hydroxylated monoclinic HfO2(-111), with 2.3 terminal OH and 2.3 bridging OH per nm², Si atom (bonded to N and 3 C) of intact adsorbed trimethyl(pyrrolidino)silane, coverage 0.76 per nm²; HSE06 ΔSCF on r2SCAN+rVV10 geometries (remark: not checked against measurements); core-level Si 2p3/2 binding-energy shift (relative to Si bonded to N and 3 C in gaseous SiMe3(NC4H8)) 0.23 eV
amorphous In-Ga-O with In:Ga = 3:1, In atom (bonded to 4 O and 1 H; to 5 O without the defect; 2.03 Å from the defect) at an O vacancy holding one H (charge -1; as H on metal; the missing O was bonded to 4 In; nearest metals Ga at 1.6 Å, In at 2.2 Å, In at 2.3 Å, In at 2.6 Å and In at 3.7 Å); r²SCAN (remark: not checked against measurements; a learned potential made the glass; it may ionize in a larger cell; metals trap two of the electrons, and in HSE06 such forms are almost never as stable as charge +1; without the cell's charged background, about 0.2 eV higher per unit of positive charge; with the core hole its sign may differ); In 1s binding energy shift in the initial-state approximation, relative to the In mean in the pristine film 0.53 eV; change in the atom's initial-state In 1s binding energy on introducing the defect 0.29 eV